First-principles data

Calculations on GeSi₃ (space group R-3m, #166) with DFT (PBE) yield a lattice constant a of 3.911 Å, a lattice constant c of 38.32 Å, a density of 3.079 g/cm³ and a mean distance to the nearest neighbour of 2.379 Å.

Calculations on NbPtNi (space group Imm2) with DFT-LDA yield a transverse speed of sound in a polycrystal of 2.580 km/s and an elastic Debye temperature of 359.0 K.

Calculations on TiNiGeSi (space group Pm, #6) (+1.6% equibiaxial strain in (001)) with DFT (PBEsol) yield a lattice constant a of 6.037 Å, a lattice constant b of 2.930 Å, a lattice constant c of 6.403 Å, a density of 6.081 g/cm³, a mean distance to the nearest neighbour of 2.425 Å and a shortest distance from Ti to its first shell of neighbours of 2.578 Å.

With MACE-MPA-0+D3(BJ) (machine-learned potential), we obtain for Cd₂HgZn₃S₆ (space group P3m1, #156) a bulk modulus of 65 GPa.

With PBE0@PBE, we obtain for In₂Ga₂SiO₈ (space group C2/m, #12) a calculated band gap of 4.30 eV.

With DFT-LDA, we obtain for HfZr₃O₈ (space group C222, #21) (-1.5% equibiaxial strain in (100)) a static dielectric constant of 14.1.

With DFT (PBEsol), we obtain for LiMnSnO₄ (space group Pmc2₁, #26) (FM state) a volume of 11.2 Å³/atom.

With DFT (PBE), we obtain for CoFe₂Ni (space group Pmm2, #25) (lattice fixed to that of CoPd₂Ni) a mean distance to the nearest neighbour of 2.599 Å and a mean distance from the Fe site to its 12 nearest neighbours of 2.668 Å.